Within ωB97X-D3(BJ), gaseous SiHClBrI (name: bromochloroiodosilane) is found to have a θ(Br–Si–I) of 110 degrees, a θ(Cl–Si–H) of 109 degrees, a θ(Cl–Si–I) of 110 degrees and a θ(H–Si–I) of 110 degrees.